First-principles data

WGeSi (space group I4mm) / vdW-DF-cx (remark: doubtful: it includes the strain energy of another functional's geometry) / formation energy from the elements: -0.12 eV atom⁻¹
Sr2Hg2CTe (space group P-6) / MACE-MPA-0 (machine-learned potential) / formation energy from the elements: -0.08 eV atom⁻¹
Hf4S4SeTe3 (space group R3m) / DFT (PBEsol) / formation energy from the elements: -1.23 eV atom⁻¹
WVO4 (space group P2/c) / DFT (PBEsol) / formation energy from the elements: -2.27 eV atom⁻¹
magnesium thioaluminate (space group Fd-3m) / PET-OMat-S (machine-learned potential) / formation energy from the elements: -1.19 eV atom⁻¹
AlB2Sb3 (space group P-6m2) / PBE+D3(BJ) / formation energy from the elements: 0.55 eV atom⁻¹
Ta4CN2 (space group I4/mmm) / r2SCAN meta-GGA / formation energy from the elements: -0.92 eV atom⁻¹
C40 chromium disilicide / MACE-MPA-0 (machine-learned potential) / formation energy from the elements: -0.32 eV atom⁻¹; vs measured: formation enthalpy -80 kJ/mol (298 K)
Zr4CoAu (space group I422) / DFT (PBE) / formation energy from the elements: -0.29 eV atom⁻¹
HAsS3 (space group R-3) / PBE+D3(BJ) / formation energy from the elements: 0.16 eV atom⁻¹
Ag2ZnMn3O8 (space group R-3m) / PBE+U / formation energy from the elements: -1.47 eV atom⁻¹
PbSi3C2Ge2 (space group Cmm2) / DFT (PBEsol) (remark: doubtful: it includes the strain energy of another functional's geometry) / formation energy from the elements: 0.44 eV atom⁻¹
In4Te (space group P-421c) / DFT (PBEsol) / formation energy from the elements: 0.00 eV atom⁻¹
TaNb2N3 (space group Immm) / DFT-LDA / formation energy from the elements: -1.39 eV atom⁻¹
Sr2HfNbO6 (space group P4/m) / DFT (PBEsol) / formation energy from the elements: -3.21 eV atom⁻¹
cubic zinc sulphide / DFT (PBE) / formation energy from the elements: -0.82 eV atom⁻¹; vs measured: formation enthalpy -202.9 kJ/mol (sphalerite, 298 K)
ZrGe3O8 (space group C222) / DFT (PBE) / formation energy from the elements: -1.97 eV atom⁻¹
MoTeO6 (space group Pmn21) / DFT (PBE) (remark: doubtful: it includes the strain energy of another functional's geometry) / formation energy from the elements: -0.95 eV atom⁻¹
BaCu3V4O12 (space group R-3) / PBE+U / formation energy from the elements: -2.04 eV atom⁻¹
niobium nitride (space group Fm-3m) / DFT (PBEsol) / formation energy from the elements: -1.20 eV atom⁻¹; vs measured: NbN (phase not stated): formation enthalpy -59 kcal/mol (298 K)
Ti8Mo4CN3 (space group P-3m1) / DFT (PBEsol) / formation energy from the elements: -0.81 eV atom⁻¹
Nb3Mo3PtAl (space group R3) / PET-OMAD-S (machine-learned potential) / formation energy from the elements: -0.29 eV atom⁻¹
HfTi2Mo3N6 (space group P3m1) / DFT (PBE) (remark: doubtful: it includes the strain energy of another functional's geometry) / formation energy from the elements: -0.93 eV atom⁻¹
rock-salt lead selenide / DFT (PBEsol) / formation energy from the elements: -0.54 eV atom⁻¹; vs measured: formation enthalpy -102.9 kJ/mol (298 K)
LaTi2SbO6 (space group Cm) / DFT (PBE) (remark: doubtful: it includes the strain energy of another functional's geometry) / formation energy from the elements: -2.65 eV atom⁻¹
CsTaTe3 (space group P63/mmc) / DFT (PBE) (remark: doubtful: it includes the strain energy of another functional's geometry) / formation energy from the elements: -0.60 eV atom⁻¹
InAl5P6 (space group Pmm2) / r2SCAN meta-GGA / formation energy from the elements: -0.68 eV atom⁻¹
TlCdI3 (space group Cmcm) / TPSS (remark: doubtful: it includes the strain energy of another functional's geometry) / formation energy from the elements: -0.67 eV atom⁻¹
SbBPAs (space group R3m) / r2SCAN meta-GGA / formation energy from the elements: 0.23 eV atom⁻¹
TaWCrC (space group P-3m1), ordered P-3m1 structure with 17% unlike-atom pairs / DFT (PBE) / formation energy from the elements: 0.02 eV atom⁻¹
InBN2 (space group P3m1) / rev-vdW-DF2 / formation energy from the elements: 0.45 eV atom⁻¹
In2Ga2PSb3 (space group R3m) / r2SCAN meta-GGA / formation energy from the elements: -0.19 eV atom⁻¹